tetragonal In$_{2}$SiTe (space group I$\bar{4}$2d, #122) was studied in r2SCAN+rVV10, where its volume equals 31 Å³ per atom.
orthorhombic NbVO$_{4}$ (space group P2$_{1}$2$_{1}$2, #18) was studied in r2SCANh, where its volume equals 11 Å³ per atom.